Computed values

At the r²SCAN+SOC level, a neutral Ga vacancy (next to 3 Ga, 3 Hf and 8 Pd) in HfPd3Ga2 in No. 164 (36-atom supercell, referenced to the pure elements) shows a formation energy E_f of 1.19 eV.
At the DFT-HSE06 level, the (11-20) surface of NaGeP in P63mc (10.9 Å film) shows a calculated Eg (direct) of 1.133 eV.
According to mBEEF, neutral H at an interstitial site in BaIrGaO6 in No. 149 (calculated in a cell of 27 atoms) has an average DOS within approximately ±0.4 eV of the Fermi level of 0.514 states/eV per atom.
According to DFT-HSE06, Hf incorporated on the Nb sublattice (site 3 of 3) in TaNb5Mo6 in No. 12 (1 in every 10 substituted) has an average DOS within approximately ±0.4 eV of the Fermi level of 0.676 states/eV per atom.
At the r²SCAN+rVV10 level, a neutral Al vacancy (4-fold site) in LaAl4 in I4/mmm (25-atom cell, La-rich) shows a formation energy E_f of 0.13 eV.
At the HISS level, the (010) surface of YSbS3 in P21/m (8.1 Å film) (remark: doubtful: it includes the strain energy of another functional's geometry) shows a surface energy of 0.47 J/m².
At the OFR2 level, a neutral In vacancy in Au3In in No. 221 (supercell size: 32 atoms, chemical potential limit: Au-rich) (remark: doubtful: it includes the strain energy of another functional's geometry) shows a formation energy E_f of 0.28 eV.
At the PBEsol+DMFT level, the (100) ErMn2Si2 surface in No. 139 (slab thickness = 3.8 Å) (remark: 4f levels left out) shows a calculated energy band gap of 0.00 eV.
According to r²SCAN+D3(BJ), neutral Cu at an interstitial site in ordered MoS1.5Se0.5 in No. 26 (24-atom supercell, referenced to the pure elements) has a formation energy E_f of 1.16 eV.
At the MVS level, a film with its surfaces parallel to the (001) planes of ordered Sc0.6Ga0.4N (thickness ≈ 8 Å, indexed as {110} in the underlying cubic cell, As substituted for the outermost N) shows an average DOS within approximately ±0.2 eV of the Fermi level of 0.211 states/eV per atom.
At the DFT-r2SCAN level, the (100) Ag2SnS2Te surface in No. 36 (slab thickness = 12.3 Å) shows an electron affinity (EA) of 4.14 eV.
At the MACE-MPA-0 (machine-learned potential) level, the (11-20) RbLi2AcBi2 surface in No. 164 (slab thickness = 4.9 Å) shows a surface energy of 0.46 J/m².
According to DFT-r2SCAN, Hf7Nb12Mo2W7C21 in P1 (close pair) (remark: doubtful: the cells may differ in a second way, such as a distortion that only some of them made, so their differences needn't come from the stated change) has a defect–defect interaction energy (negative if attractive) of 0.019 eV.
At the MS0 level, Al incorporated on the N sublattice in copper(I) tetracyanoborate (CuBC4N4) in No. 215 (1 in every 16 substituted) (remark: doubtful: it includes the strain energy of another functional's geometry) shows a substitution energy E_sub of 4.24 eV.
At the HSEsol level, the (11-20) surface of MgCdSe2 in R-3m (5.9 Å film) shows a calculated energy band gap of 0.00 eV.
According to DFT-r2SCAN, the (11-20) BiGaO3 surface in No. 148 (slab thickness = 7.8 Å) has an electron affinity (EA) of 3.07 eV.